DFT results

Within HSE06, Ag2F6U (P-62m, hexagonal) is found to have a formation energy per atom of -2.80 eV/atom. Within HSE06, Fe17La2 (R-3m, rhombohedral) (remark: doubtful: it includes the strain energy of another functional's geometry) is found to have a formation energy per atom of 0.22 eV/atom.